DFT results

| Compound | Symmetry | Case | Functional | Substitution energy E_sub [eV] |
|---|---|---|---|---|
| NiAl7 | Fm-3m, cubic | Co replacing Ni, substitution level 1/4 | HSE06 | 1.0 |